trigonal Co4Ag5Cu3 [P3m1], Fe-on-Co substitution (next to 9 Co and 3 Cu), 25% Fe by HSE12 -> density of states within about 0.4 eV of the Fermi level 0.294 states/eV per atom, spin polarisation near the Fermi level -26.18 %, net spin moment of the cell 9.622 μB, largest spin moment on one atom 3.471 μB
Y3Cu2Ga7 [R-3m] by SOGGA -> density of states within about 0.4 eV of the Fermi level 0.347 states/eV per atom
orthorhombic Sc5Si2Sb [Fmmm], neutral Sc vacancy defect (4-fold site), 32-atom cell by r2SCAN+SOC -> density of states within about 0.4 eV of the Fermi level 1.008 states/eV per atom
orthorhombic FeCo4Pd6Cu [Pmm2] by r2SCAN+rVV10 -> density of states within about 0.4 eV of the Fermi level 0.731 states/eV per atom, spin polarisation near the Fermi level -63.20 %, largest spin moment on one atom 3.365 μB